Calculated properties

- parallel bilayer of H-MoTe2 midway between AbA BcB and AbA CaC stacking, strain: +4% biaxial, stacking order: bottom → top, anions: uppercase: optB86b-vdW (remark: not checked against measurements; sensitive to the choice of valence shells) relative energy with respect to AbA BcB stacking 27.43 meV per unit cell, interlayer gap Δz between the interfacial atomic planes 3.498 Å
- bilayer of H-MoSTe (S-Mo-Te from the bottom) on WSe2 in AbA AbA stacking, stacking sequence read from the bottom up, capital letters denote anions, lattice-matched by strain: optB86b-vdW (remark: not checked against measurements; sensitive to the choice of valence shells) relative energy with respect to AbA BcB stacking 84.57 meV per unit cell, interlayer gap Δz between the interfacial atomic planes 3.684 Å